{"formula": "Ge at the Σ13 (31-40)[0001] symmetric tilt grain boundary in hcp Ru", "case": "one solute atom per 0.83 nm²", "xc": "r2SCAN meta-GGA", "remark": "only its sign was checked against measurements; the host has moments that may be an artifact", "Rice-Wang change in work of separation per solute atom, solute left in its as-cleaved position (negative if embrittling) [eV]": -0.99, "Δ(2γ_int), solute left at its as-cleaved site [J m-2]": -0.19}
{"formula": "Co substituting for Al at the coincidence interface of Al-terminated θ-CuAl2(001) with Ti(0001)", "case": "1 solute per 1.08 nm², 3:15 surface unit cell match, twist angle 15°, Ti strain 0.1% and -3.6%", "xc": "DFT (PBEsol)", "remark": "the same calculation in r2SCAN missed its lab check; an idealized interface, with no sites tried inside the Ti; the partner has distorted; may depend strongly on the coverage; the interface was relaxed in a higher electronic state; the conductor would break within itself first; the fracture surfaces are metastable", "effect of solute on work of separation, per solute atom, Rice-Wang (positive = cohesion-enhancing, negative = embrittling), CuAl2-side fracture surface carrying the solute [eV]": 0.59}
{"formula": "W substituting for Ni at the Σ5 (310)[001] symmetric tilt grain boundary in fluorite NiSi2", "case": "solute coverage of one atom per 0.92 nm²", "xc": "RPBE", "remark": "not checked against measurements; may depend strongly on the coverage; the fracture surfaces are metastable; the cut leaves faces that lie above the crystal's plain ones", "Rice-Wang change in work of separation per solute atom, solute left in its as-cleaved position (negative if embrittling) [eV]": 0.53}
{"formula": "silver solute at the Σ3[1-10](112) symmetrical tilt grain boundary in body-centered cubic tungsten", "case": "solute coverage of one atom per 0.74 nm²", "xc": "r2SCAN meta-GGA", "remark": "only its sign was checked against measurements", "Rice-Wang change in work of separation per solute atom, solute left in its as-cleaved position (negative if embrittling) [eV]": -1.73, "Δ(2γ_int), solute left at its as-cleaved site [J m-2]": -0.38}